The (100) surface of ZnNi₂Co [I4/mmm] (3.5 Å thick) was studied in DFT (r2SCAN), where its work function Φ equals 4.65 eV. The (110) surface of PtIrSi [F-43m] (11.9 Å thick) was studied in DFT (PBEsol), where its work function Φ equals 5.18 eV. A 2D sheet of titanium(II) telluride [P4/nmm] (2-layer stack) was studied in MS-B86bl, where its work function Φ equals 3.68 eV. Within DFT (r2SCAN), the (11-20) surface of BiAgBa [P-6m2] (7.3 Å thick) is found to have a work function Φ of 3.29 eV. The (100) surface of PdLaGeN [P4/nmm] (7.9 Å thick) was studied in HISS, where its work function Φ equals 2.68 eV. Within DFT (r2SCAN), the (110) surface of ZnPt₂Fe [P4/mmm] (9.8 Å thick) is found to have a work function Φ of 4.84 eV. The (110) surface of L21 InCu₂Ce (7.0 Å thick) was studied in DFT (r2SCAN), where its work function Φ equals 3.18 eV. The (001) surface of PtAgO2 [P2/m] (8.4 Å film) was studied in r²SCAN+SOC, where its work function Φ equals 5.68 eV.